First-principles data

We ran B3LYP-D4/C-PCM on the second intermediate in the cleavage of the Ta–O bond of the Ta₂O₅ cluster model TaO(OH)₂-OTaO(OH)₂ by HF₂⁻ in aqueous solution (3 further explicit waters, etchant at 1 mol/L, a path on which the metal first binds the new group; at this point: with the bond whole and a new group other than water on the metal) and found that its Ta-F distance (new bond) is 1.993 Å and its angle between the new bond and the bond to the leaving group is 162 degrees.